DFT results

1. the second intermediate in the aqueous cleavage of the Si-C bond of Si(OH)3-CH3 (a cluster model of a low-k organosilicate) by acid hydrolysis with H3O⁺, 1 further explicit water, etchant at 1 mol/L, dissociative path; at this point: with the bond broken and nothing in its place: ωB97M-V/SMD//B3LYP-D4 Wiberg index of the scissile Si–C bond to the leaving group 0.03, IAO net charge q(Si) of the central atom 1.97 e, charge of the departing C atom in the intrinsic atomic orbital basis -0.67 e
2. second transition state in the aqueous oxidation of the Si-C bond of Si(OH)2F-CH3 (a cluster model of a low-k organosilicate) by H2SO5, 3 further explicit waters, etchant at 1 mol/L, its parts already together, multistep oxidation; at this point: C-O forms, Si-C breaks, O-O breaks and H transfer: ωB97M-V/SMD//B3LYP-D4 (remark: probably too high, as this functional overestimates saddles with a long O-O bond) Wiberg index of the scissile Si–C bond to the leaving group 0.55, IAO net charge q(Si) of the central atom 1.89 e, charge of the departing C atom in the intrinsic atomic orbital basis -0.80 e
3. first intermediate in the aqueous cleavage of the Si-C bond of Si(OH)3-CH3 (a cluster model of a low-k organosilicate) by acid hydrolysis with H3O⁺, 1 further explicit water, etchant at 1 mol/L, dissociative path; at this point: with the bond broken and nothing in its place: ωB97M-V/SMD//B3LYP-D4 Wiberg index of the scissile Si–C bond to the leaving group 0.09, IAO net charge q(Si) of the central atom 2.00 e, charge of the departing C atom in the intrinsic atomic orbital basis -0.64 e
4. intermediate in the aqueous oxidation of the Si-C bond of SiF3-CH2SiH3 (a cluster model of SiC or SiCO) by peracetic acid, 3 further explicit waters, etchant at 1 mol/L, multistep oxidation; at this point: adduct: ωB97M-V/SMD//B3LYP-D4 Wiberg index of the scissile Si–C bond to the leaving group 0.71, IAO net charge q(Si) of the central atom 1.83 e, charge of the departing C atom in the intrinsic atomic orbital basis -1.11 e
5. intermediate in the aqueous oxidation of the Si-C bond of Si(OSiH3)(OH)2-CH3 (a cluster model of a low-k organosilicate) by H2O2, 3 further explicit waters, etchant at 1 mol/L, multistep oxidation; at this point: adduct: ωB97M-V/SMD//B3LYP-D4 Wiberg index of the scissile Si–C bond to the leaving group 0.76, IAO net charge q(Si) of the central atom 1.77 e, charge of the departing C atom in the intrinsic atomic orbital basis -0.92 e
6. second intermediate in the aqueous cleavage of the Si-C bond of SiF3-C6H5 (a cluster model of a low-k film, as made or after a plasma) by HF2⁻, 3 further explicit waters, etchant at 1 mol/L, associative path; at this point: adduct: ωB97M-V/SMD//B3LYP-D4 Wiberg index of the scissile Si–C bond to the leaving group 0.65, IAO net charge q(Si) of the central atom 1.90 e, charge of the departing C atom in the intrinsic atomic orbital basis -0.40 e
7. the first transition state in the aqueous oxidation of the Si-C bond of Si(OH)F2-CH3 (a cluster model of a low-k organosilicate) by H2O2, 3 further explicit waters, etchant at 1 mol/L, multistep oxidation; at this point: Si-O forms and H transfer: ωB97M-V/SMD//B3LYP-D4 Wiberg index of the scissile Si–C bond to the leaving group 0.79, IAO net charge q(Si) of the central atom 1.88 e, charge of the departing C atom in the intrinsic atomic orbital basis -0.94 e, Wiberg index for the partially formed Si-O bond 0.37
8. second transition state of water-phase Si-C scission in the low-k organosilicate model Si(OH)F2-CH3 by NH2O⁻, 3 further explicit waters, etchant at 1 mol/L, associative path; at this point: Si-C breaks and H transfer: ωB97M-V/SMD//B3LYP-D4 Wiberg index of the scissile Si–C bond to the leaving group 0.35, IAO net charge q(Si) of the central atom 1.85 e, charge of the departing C atom in the intrinsic atomic orbital basis -0.92 e
9. second intermediate in the aqueous cleavage of the Si-C bond of SiF3-C(SiH3)3 (a cluster model of SiC or SiCO) by HF2⁻, 3 further explicit waters, etchant at 1 mol/L, associative path; at this point: adduct: ωB97M-V/SMD//B3LYP-D4 Wiberg index of the scissile Si–C bond to the leaving group 0.60, IAO net charge q(Si) of the central atom 1.90 e, charge of the departing C atom in the intrinsic atomic orbital basis -1.43 e